Simulation summary

compound, method, result
"Si hopping along O-Si⁴⁺-O at a Si(110)/SiO2 interface, model D (around 18: Si-O-Si 130° and 127°)", PET-MAD (a learned potential), E_f (relative to the atom in c-Si) 3.98 eV; net energy change on hopping 0.0869 eV
"C migration along the Si¹⁺–Si¹⁺–O path at the Si(110)/SiO2 interface (model D, entry 20, Si–Si distance 2.33 Å, Si–O–Si angle 130°) under -5.0% strain", "HSE06 (CP2K, on a learned potential's structure)", E_f (relative to the atom in c-Si) 2.09 eV; E_mig 2.28 eV
"Xe hop via O-Si⁴⁺-O (Si(111)/SiO2 interface, model A, around site 5, ∠Si-O-Si 124°/117°, strain -10.0%)", PET-MAD (a learned potential), E_f (relative to the atom in c-Si) -6.25 eV; net energy change on hopping -0.840 eV
"Ge hopping along Si⁰-Si³⁺-CH2(for O) at a Si(110)/SiO2 interface, model G (entry 7: Si-Si 2.42 Å, Si-O-Si 128°) at +4.0% strain", PET-MAD (a learned potential), E_f (relative to the atom in c-Si) 1.89 eV; net energy change on hopping 0.415 eV
"silicon diffusion step around site 19 (Si–O–Si = 144° and 155°) of (001)Si/SiO2 interface model A, following SiH2–Si(IV)–O with SiH2 on one O site", "r2SCAN (CP2K, on a learned potential's structure)", E_f (relative to the atom in c-Si) 3.84 eV; net energy change on hopping -0.0794 eV
"N diffusion along Si⁴⁺–O–Si⁴⁺ in a-SiO2 (model A, crossing 2, ∠Si–O–Si = 123°)", DFT-HSE06, E_f (relative to the atom in c-Si) 3.32 eV; net energy change on hopping -0.0899 eV; E_mig 0.172 eV
"O–Si(IV)–O hopping pathway for phosphorus at the interface between Si(110) and SiO2 at an applied strain of -6.0% (structure C, around site 4, Si–O–Si bridges of 129° and 130°)", DFT-HSE06, E_f (relative to the atom in c-Si) 4.18 eV; net energy change on hopping -0.425 eV
"Ge hop via O-Si⁴⁺-O (Si(001)/SiO2 interface, model A, around site 18, ∠Si-O-Si 144°/154°, strain +0.7%)", PET-MAD (a learned potential), E_f (relative to the atom in c-Si) 3.11 eV; E_mig 1.36 eV
O–Si⁴⁺–O hop of Sb around site 105 (∠Si–O–Si = 144° and 167°) in a-SiO2 with one VO, "HSE06 (CP2K, on relaxed structures)", E_f (relative to the atom in c-Si) 3.12 eV; net energy change on hopping -0.599 eV
"Si hopping along CH2(for O)-Si⁴⁺-CH2(for O) at a Si(001)/SiO2 interface, model A (around 19: Si-O-Si 144° and 155°)", PET-MAD (a learned potential), E_f (relative to the atom in c-Si) 3.22 eV; net energy change on hopping 0.525 eV
"Si⁰–Si²⁺–O hop of one arsenic atom at a rough Si(001)–SiO2 boundary (no. 27, with Si–Si = 2.45 Å and Si–O–Si = 142°)", "r2SCAN (VASP, relaxed)", E_f (relative to the atom in c-Si) 0.745 eV; net energy change on hopping 0.960 eV
"C hopping along Si⁰-Si³⁺-NH(for O) at a Si(110)/SiO2 interface, model D (entry 28: Si-Si 2.34 Å, Si-O-Si 139°)", PET-MAD (a learned potential), E_f (relative to the atom in c-Si) 0.769 eV; net energy change on hopping 2.65 eV
"Te diffusing via O-Si⁴⁺-O in a-SiO2 (model C, site 38, Si-O-Si bond angles of 127° and 138°)", "r2SCAN (VASP, on a learned potential's structure)", E_f (relative to the atom in c-Si) 1.67 eV; net energy change on hopping -1.31 eV
lead hop from Si(III) to Si(IV) across oxygen bridge 1 (Si–O–Si angle 115°) at a rough interface between (001) silicon and SiO2, PET-MAD (a learned potential), E_f (relative to the atom in c-Si) 1.88 eV; net energy change on hopping 0.656 eV
"Ir migration path Si(0)-Si(+2)-O at the SiO2-on-Si(001) interface (model A, entry 10, Si-Si spacing 2.37 Å, Si-O-Si angle 138 deg)", PET-MAD (a learned potential), E_f (relative to the atom in c-Si) 0.672 eV; E_mig 2.94 eV
"H hopping along Si⁰-Si¹⁺-O at a thick Si(001)/SiO2 interface, model H (entry 29: Si-Si 2.36 Å, Si-O-Si 145°)", "HSE06 (VASP, on a learned potential's structure)", E_f (relative to the atom in c-Si) -0.317 eV; E_mig 0.415 eV
"Si migration along the Si³⁺–Ge–O path, with Ge substituting for Si³⁺, in amorphous SiO2 containing an oxygen vacancy (entry 6, Si–Si distance 2.32 Å, Si–O–Si angle 155°) under -2.2% strain", DFT-HSE06, E_f (relative to the atom in c-Si) 3.39 eV; net energy change on hopping -0.826 eV; E_mig 1.14 eV
"O–Si⁴⁺–O migration pathway of platinum around site 15 at the interface between Si(001) and SiO2 (model A, Si–O–Si angles of 140° and 139°)", "HSE06 (VASP, on relaxed structures)", E_f (relative to the atom in c-Si) 2.89 eV; E_mig 1.88 eV
K diffusion jump across site 8 along the 133° Si3+–O–Si4+ linkage in model A of the (111) Si/SiO2 interface at a strain of -2.4%, "r2SCAN (CP2K, relaxed, test path: True)", E_f (relative to the atom in c-Si) -3.87 eV; E_mig 0.0892 eV
"S hopping along Si⁴⁺-O-S(for Si⁴⁺) in amorphous SiO2, model A (across 31: Si-O-Si 142°)", PET-MAD (a learned potential), E_f (relative to the atom in c-Si) 1.87 eV; net energy change on hopping -1.27 eV
"interfacial B hopping in -1.2%-strained Si(001)/SiO2 (model A, path Si⁰-Si¹⁺-O, entry 29: r(Si-Si) = 2.37 Å, θ(Si-O-Si) = 141°)", DFT-HSE06, E_f (relative to the atom in c-Si) 2.69 eV; net energy change on hopping -0.839 eV; E_mig 0.253 eV
"Si hopping along Si⁰-Ge(for Si³⁺)-CH2(for O) at a Si(110)/SiO2 interface, model G (entry 7: Si-Si 2.42 Å, Si-O-Si 128°) at +4.0% strain", PET-MAD (a learned potential), E_f (relative to the atom in c-Si) 2.27 eV; net energy change on hopping 0.00403 eV
"elementary silicon diffusion step across the O–Sn–O unit, with Si(IV) replaced by Sn, at the SiO2-on-Si(001) boundary (structural model A, around site 1, 118° and 132° Si–O–Si bridges)", PET-MAD (a learned potential), E_f (relative to the atom in c-Si) 2.34 eV; net energy change on hopping -0.353 eV
"O–Si⁴⁺–O migration pathway of aluminum around site 5 at the interface between Si(111) and SiO2 (model A, Si–O–Si angles of 124° and 117°)", PET-MAD (a learned potential), E_f (relative to the atom in c-Si) 2.37 eV; net energy change on hopping -1.53 eV